Simulation summary

Formula	Symmetry	System	Functional	Remark	Conduction band minimum below the vacuum level [eV]
ScBiTe$_3$	R3m, No. 160	free-standing 2D crystal, 1-layer slab	rVV10	doubtful	4.70
Ti$_2$Pt$_3$Se$_{10}$	C2/m, No. 12	free-standing 2D crystal, 1-layer slab	rVV10	-	5.07